Within r2SCAN, a Zn atom (bonded to 4 O; 3.92 Å from the defect) at an O vacancy holding one H (charge +1; as H on metal; the missing O was bonded to 4 Zn; nearest metals Zn at 1.9 Å, Zn at 1.9 Å, Zn at 2.0 Å, Zn at 2.5 Å and Zn at 3.5 Å) in amorphous In-Zn oxide (In:Zn = 1:2) (remark: not checked against measurements; a learned potential made the glass; without the cell's charged background, about 0.2 eV higher per unit of positive charge; with the core hole its sign may differ) is found to have an initial-state contribution to the Zn 1s binding energy shift from the average over Zn atoms in the defect-free film of -0.25 eV and a Zn 1s binding energy shift in the initial-state approximation, relative to the same atom without the defect of -0.04 eV.
Within HSE06 ΔSCF on r²SCAN+rVV10 geometries, a C atom (in C4H10O2Sb; bonded to 2 H, O and C; C-O 1.44 Å, C-C 1.51 Å) of the adsorbed product of the step O-H* + Sb(OEt)3 → O-Sb(OEt)2* + EtOH on α-cristobalite SiO2(101) with 4.9 single silanols per nm² (coverage 0.61 per nm²) (remark: its lab check passed, but had no case like this; the product may have lower forms; less sure, as electrons probably drifted into a level that the hole pulls down) is found to have a BE(C 1s) relative to E_vac of the surface prior to adsorption (single-line experimental calibration) of 291.99 eV.
Within HSE06, a C vacancy near the interface of SiO2 on 4H-SiC(1-100) (2.0 Å into the 4H-SiC from interface 1, at a site bonded to 4 Si) (remark: one site in one model) is found to have a total spin moment in charge state -1 of 1 μB, a shortest Si-Si distance across the vacancy in charge state -1 of 2.44 Å and a highest Hirshfeld atomic spin density, on Si, q = -1 of 0.23 μB.
Within PBEsol, the band of the skeletal bend at C bonded to O and W (mixed with the skeletal bend at W bonded to five C and four Mo; skeletal bend at C bonded to three Mo, O and W; 3 modes per cell) at the reacting site after the step W(CO)6 → W(CO)5* + CO* on bare Mo(110) surface (lateral cell size 1.1 nm²) (remark: such values missed their lab check in r2SCAN+rVV10; the product may have lower forms) is found to have a mean harmonic wavenumber weighted by IR intensity of 504 cm^-1.
Interstitial Ar in HfO2 (space group Pca21) was studied in r²SCAN with HSE06 band edges (remark: the carriers may be the host's own; a lower state may be missing; a charge may not be stable; the guest may have taken a host atom's site; a further charge may be stable), where its most positive stable charge equals 3 e.
Interstitial P in β-Ga2O3 (space group C2/m) (charge +5, no free-carrier scattering, 1e20 defects/cm³, axes b < c < a) was studied in r²SCAN + T-matrix and Boltzmann transport (remark: this method missed its lab check on dopants that give free carriers; the defect's scattering is probably a little low; rough, as a distortion around the defect is nearly unstable), where its lattice thermal conductivity κ_lat in the [100] direction at 300 K equals 6.56 W/(m K), its lattice thermal conductivity along the b axis at 300 K equals 9.63 W/(m K) and its lattice contribution to the thermal conductivity normal to both the a and b axes at 300 K equals 9.13 W/(m K).
A pair made of substitutional Ca on the Al site and substitutional Ca on the Al site in wurtzite aluminum nitride (space group P6_3mc, No. 186) (charge -1, spin 1/2, about Cs symmetry, nucleus: Ca with 4 N at 2.18 to 2.24 Å, part of the defect, 2.21 Å from the atom with the most spin) was studied in HSE06 (remark: the isotropic part lacks core polarization), where its smallest-magnitude principal value of the ⁴³Ca hyperfine tensor equals -4.57 MHz, its ⁴³Ca hyperfine tensor eigenvalue of intermediate absolute value equals -4.76 MHz and its ⁴³Ca hyperfine tensor eigenvalue of largest absolute value equals -23.7 MHz.
Within r2SCAN, an O atom (bonded to 2 Ga and 1 Zn at 1.81 to 1.99 Å) (the lower in coupling of 2 such) in a-GaZnO (Ga:Zn = 2:1) (pristine, quenched model 6) (remark: such values missed their lab check; a learned potential made the glass; the sign means little, as η is near 1) is found to have a nuclear quadrupole coupling constant C_Q of ¹⁷O of -2.49 MHz and an EFG tensor asymmetry of 0.94.
Within r²SCAN+rVV10, the reaction SiH3CH3(g) → SiH3* + CH3* (dissociative adsorption; the two halves go to neighbouring atoms of two dimers in one row) at whichever two nearby dimer atoms give the lowest path (bare Ge and bare Ge) on clean Ge(001)-2×1 (2.56 nm² cell) is found to have a ΔE_ZPE of the intrinsic activation barrier (adsorbed state → TS) of -0.02 eV, a ZPE(TS) − ZPE(separated reactants) of 0.00 eV, a ΔE_ZPE of adsorption, prior to reaction of 0.02 eV and a change in the product's energy relative to the separated reactants on including ZPE of 0.02 eV.
the reaction AlCl2I* → AlClI* + Cl* on Al/Cu-terminated θ-CuAl2(101) was studied in optB88-vdW//rev-vdW-DF2 (remark: this method puts whole depositions too far uphill), where its energy of reaction with all species adsorbed separately equals 0.03 eV.
Within HSE06 on r²SCAN geometries, an O atom (bonded to 1 In and 2 Ga; 3.33 Å from the defect) at an O vacancy (charge +2; the missing O was bonded to 2 In and 1 Ga; nearest metals Ga at 2.1 Å, In at 2.2 Å, In at 2.4 Å, Ga at 2.9 Å and Ga at 3.4 Å) in a-InGaO (In:Ga = 1:2) (remark: such values missed their lab check; a learned potential made the glass) is found to have a nuclear quadrupole coupling constant C_Q of ¹⁷O of 5.57 MHz.
the reaction Ir(C2H4)2(acac)* + H* → Ir(C2H4)2* + Hacac* on Ir(211) (Hacac: acetylacetone (enol), acac: acetylacetonate) was studied in r²SCAN+rVV10//rev-vdW-DF2 (remark: this method puts whole depositions too far uphill), where its energy of reaction with all species adsorbed separately equals -1.61 eV.
Within transition-state theory on r²SCAN+rVV10, the reaction P=O + H2 → P(H)-OH of one molecule with one P=O bond in phosphorus-doped oxide (PSG) with 1 P per 8 Si (Si32P4O74 cell) (one typical site, bond length 1.45 Å, first shell of attacked P: O at 1.45, 1.55, 1.58, 1.58 Å, first shell of double-bonded O: 1 P) (remark: not checked against measurements; the glass is a bond-switching model; no tunnelling or back reaction) is found to have a log₁₀ A (pre-exponential factor A in s⁻¹, with zero-point correction, 25 °C) of 10.9, a log₁₀ of the elementary-step rate constant in s⁻¹ once the molecule has reached the bond, at 400 °C of -6.6, a log₁₀ of the pseudo-first-order rate constant per bond in s⁻¹, in equilibrium with gas at 1 bar and 400 °C of -10.2, a log₁₀ A (pre-exponential factor A in s⁻¹, with zero-point correction, 400 °C) of 10.7, a log₁₀ of the elementary-step rate constant in s⁻¹ once the molecule has reached the bond, at 900 °C of 0.6 and a log₁₀ of the pseudo-first-order rate constant per bond in s⁻¹, in equilibrium with gas at 1 bar and 900 °C of -3.1.
Ti on Si's site at the Si core of the Lomer edge dislocation in SiC (space group F-43m) (Burgers vector 1/2⟨110⟩, line along ⟨110⟩, glide plane (001), core structure: 5/7 ring, one defect per 12.3 Å of line) was studied in HSE06 on r²SCAN geometries (remark: not checked against measurements; the crystal between the cell's cores is strongly sheared), where its ground-state charge of the core-segregated defect with EF at the middle of the band gap equals 0.00 e and its thermodynamically stable defect charge state in bulk, midgap Fermi level equals 0.00 e.
Within PBEsol, the band of the bend of OH bonded to two Zn (the lower in wavenumber of 2 such; one mode per cell) at the reacting site before the step O-H* + O-SiH2(NHtBu)* → (O)2SiH2* + tBuNH2 (earlier: SiH2(NHtBu)2 binds at O-H and loses NHtBu as tBuNH2) on amorphous InGaZnO4 surface carrying 6.9 × 10¹⁴ OH/cm² (lateral cell size 1.2 nm²) (remark: not checked against measurements; one small patch, and a learned potential made the glass; less sure, as it couples to atoms that were held; rough, from few k-points) is found to have an integrated IR absorption intensity per cell, summed over both in-plane polarisations of 100 km/mol.
Within r²SCAN+rVV10, the clean NiAl(110) surface with an adsorbed Sb_3 cluster (most stable three-dimensional or standing geometry) is found to have a minimum intra-cluster Sb-Sb bond length of 2.76 Å, a shortest adsorbate–Ni(surface) distance of 2.57 Å, a cluster charge by Bader (QTAIM) partitioning of -0.54 e, a net Hirshfeld spin moment of the cluster of 0.0 μB and an E_adh, frozen free-cluster reference (positive = bound) of 5.51 eV.
A pair made of substitutional Hf on the La site and a H interstitial in hexagonal lanthana (charge -1, spin 1/2, about Cs symmetry, nucleus: Hf with 5 O at 2.05 to 2.12 Å and 1 H at 2.10 Å, part of the defect, 4.13 Å from the atom with the most spin) was studied in PBEsol on HSE06 geometries (remark: hardly checked against measurements for such a metal; a lower, rearranged state exists; the cell is far too small for this state; the isotropic part lacks core polarization), where its A_iso(¹⁷⁷Hf) equals 12.3 MHz and its ¹⁷⁷Hf anisotropic hyperfine parameter b (A∥ = a + 2b) equals 0.34 MHz.
Within PBEsol on r²SCAN+rVV10 geometries, a shorted capacitor of polar (Pca21) HfO2 (001) between LaO-ended LaNiO3(001) electrodes (8 cation planes thick, cubic perovskite LaNiO3 strained to fit the film, abrupt single-domain model, polarization counted from cubic fluorite) (remark: the same calculation in r2SCAN+rVV10 missed its lab check; the electrode is strained by up to 6.6%; an electrode reconstructed; includes any change in the interface's bonding) is found to have a change in electron Schottky barrier height on polarization reversal (P away from minus toward the electrode) of 0.32 eV.
The reaction Ga(C2H5)3(g) → Ga(C2H5)2* + C2H5* (dissociative adsorption; Ga(C2H5)2 goes to the P atom and C2H5 to the In atom) at two top atoms that face each other across a trough (bare In and bare P) on unpassivated clean InP(110) surface (1.47 nm² slab cell) was studied in ωB97M-V//r²SCAN+rVV10 (remark: not checked against measurements), where its E_ads before reaction (negative = bound) equals -1.52 eV and its E_rxn (product vs. separated reactants) equals -1.48 eV.
Within PBEsol on HSE06 geometries, substitutional Ir on the Al site in α-aluminum oxide (charge -3, spin 1/2, about C1 symmetry, nucleus: O with 3 Al at 1.80 to 1.87 Å and 1 Ir at 2.25 Å, 2.25 Å from the atom with the most spin) (remark: this charge is never the stable one) is found to have a ¹⁷O isotropic hyperfine coupling constant of -78.9 MHz, an A_dip(¹⁷O) (A∥ = A_iso + 2A_dip) of -17.1 MHz and an atomic spin population (Voronoi partitioning) of 0.107 electrons.
an isolated slab with 8 metal-atom layers built from bulk P21/c Hf0.5Zr0.5O2 in the (011) orientation (alternating Hf/Zr planes, 3 extra O in peroxide form per face per 38 Å² cell) was studied in PBEsol on r²SCAN+rVV10 geometries (remark: not checked against measurements), where its surface energy (mean of both faces, relative to the crystal and free O2 at 0 K) equals 2.0 J/m^2, its E_rel w.r.t. monoclinic P21/c bulk and O2(g) at 0 K equals 600.8 meV per cation, its E_ads per O bound as peroxide (vs. bare film + O2, negative if favorable) equals 0.383 eV and its absolute value of the vacuum-level discontinuity across the film equals 0.76 eV.
An unsupported Ø 0.6 nm nanowire with [010] axial orientation, made of Cu3Al (space group Pmmn, No. 59) (repeat unit Al3Cu9 (12 atoms), axes chosen so that a is shorter than b) was studied in PBEsol on rescaled r²SCAN geometries (remark: this method missed its lab check on elements' work functions; partly reconstructed from the ideal cut), where its Φ equals 4.34 eV.
Within r2SCAN, Hf0.5Zr0.5O2 in the polar orthorhombic Pca2_1 structure with S substituted on 1.56% of the anion sites (fully relaxed (zero stress), one Hf16Zr16O63S SQS realization, single ferroelectric domain, Voigt axes 1 ∥ long lattice vector and 3 ∥ P counted from fluorite) (remark: not checked against measurements) is found to have a piezoelectric modulus d33 of -2.1 pm/V, a piezoelectric modulus d31 of -3.6 pm/V, a piezoelectric modulus d32 of -2.4 pm/V, a piezoelectric modulus d15 of -3.5 pm/V, a piezoelectric modulus d24 of 8.1 pm/V and an effective thin-film piezoelectric constant d33,f, clamped in plane, along c of -3.87 pm/V.
Within r²SCAN+rVV10 on rev-vdW-DF2 geometries, an ordered monolayer of the silanetriol C18H40O3Si (O-H* + R-Si(OH)3 → O-Si(OH)2R* + H2O, R = octadecyl) on Si(111), with one OH on each top Si atom (3.13 molecules per nm², 2 per cell) (remark: not checked against measurements; the silanes aren't cross-linked) is found to have a monolayer formation energy per molecule from the uncoated substrate and the vapor (negative values favorable) of -2.44 eV.
Within r²SCAN with HSE06 band edges, Ni on B's site in Al7BN8 (space group Cm) (an ordered alloy) (remark: less sure for a partly filled d or f shell; the host's gap may be too narrow; this method missed its lab check) is found to have a trap level Et − Ev (+/0) of 0.56 eV, a trap depth Ec − Et (+/0) of 4.53 eV, a trap level Et − Ev (0/−) of 2.11 eV, a trap depth Ec − Et (0/−) of 2.97 eV, a trap level Et − Ev (−/2−) of 4.21 eV and a trap depth Ec − Et (−/2−) of 0.87 eV.
Within r²SCAN+rVV10 with HSE06 band edges, a Mg interstitial in ordered AlSb0.75As0.25 (space group P-43m, No. 215) (ordered phase of the alloy) (remark: a further charge may be stable; a lower state may be missing) is found to have a most positive stable charge of 2 e.
Within r²SCAN+rVV10//rev-vdW-DF2, SiCl3* scission to SiCl2* + Cl* over Ni-terminated δ-phase Ni2Si (100) (lattice axes b < a < c) carrying 5.7 preadsorbed SiCl per nm² (simulation cell of 1.05 nm² in the surface plane) (remark: the same calculation in rev-vdW-DF2 missed its lab check on clean surfaces' barriers; the layer rearranges into a higher form than its reference, and a lower one may exist) is found to have an activation energy from the adsorbed reactant of 0.15 eV, a reverse activation barrier from the separately adsorbed products of 0.44 eV and a coverage-induced shift of the transition-state energy from its clean-surface value, both relative to the gas phase of 1.30 eV.
Within binary-encounter-Bethe (BEB) theory on G0W0 levels//ωB97X-D3(BJ), gaseous CoCp(CNMe) (name: (cyclopentadienyl)(methyl isocyanide)cobalt) (remark: not checked against measurements) is found to have a total ionisation cross section σ_ion for 8 eV electrons of 0.408 Å², a total ionisation cross section σ_ion for 10 eV electrons of 1.44 Å², a total ionisation cross section σ_ion for 12 eV electrons of 2.47 Å², a total ionisation cross section σ_ion for 15 eV electrons of 4.94 Å², a total ionisation cross section σ_ion for 20 eV electrons of 9.53 Å² and a total ionisation cross section σ_ion for 30 eV electrons of 16.5 Å².
Within r²SCAN+rVV10//rev-vdW-DF2, the reaction ScCp2Cl* → ScCpCl* + (Cp)* on Al/Sc-terminated Al3Sc(111) precovered with 2.5 (Cp) per nm² (simulation cell of 2.03 nm² in the surface plane) (remark: the same calculation in rev-vdW-DF2 missed its lab check on clean surfaces' barriers; the path may rise further; a lower path may have been missed; only an estimate, as no saddle converged; DFT didn't follow the whole path) is found to have an ETS − E(gas-phase reactant) of 0.42 eV.
A Ga atom (neighbours O at 1.87, 1.87, 2.07 and 2.12 Å; nearest metal Ga at 2.97 Å; 3.71 Å from the defect) with the most spin in its sphere at an O vacancy holding one H (charge 0; as H on metal; the missing O was bonded to 1 In and 2 Ga; nearest metals Ga at 1.8 Å, Ga at 2.2 Å, In at 2.2 Å, Ga at 2.9 Å and Ga at 3.3 Å) in a-InGaO (In:Ga = 1:5) was studied in LAK on r²SCAN geometries (remark: a learned potential made the glass; it may ionize in a larger cell; this form is never the stable one in HSE06), where its s-channel spin population in the atom's projector augmented-wave sphere equals 0.148 electrons, its α minus β p-electron population in the atom's PAW sphere equals 0.104 electrons and its on-site d spin population (PAW sphere) equals 0.007 electrons.
the reaction Ru(cyclo[C(CHCH3)CHCHCHCHCH])* → Ru* + cyclo[C(CHCH3)CHCHCHCHCH]* on Ru(0001) was studied in harmonic transition-state theory on optB88-vdW//rev-vdW-DF2 (remark: the same calculation in rev-vdW-DF2 missed its lab check on barriers; an adsorbate's ring lies on the surface, and has nearly left its metal), where its log10 of the forward rate constant in s⁻¹ at 200 °C equals 8.7, its log10 of the forward rate constant in s⁻¹ at 300 °C equals 9.3 and its log10 of the forward rate constant in s⁻¹ at 400 °C equals 9.8.
Within r²SCAN+rVV10, MoO2Cl2 adsorbed on amorphous Ta2O5 with 4.7 OH per nm² (coverage 0.79 per nm², intact) (remark: distant slab atoms move, so it may depend on the cell's size; one small patch, and a learned potential made the glass; the surface is metastable, as it has a lower form) is found to have a Q_Bader(adsorbate), net of -0.17 e and an adsorption-induced vacuum level shift of 1.17 eV.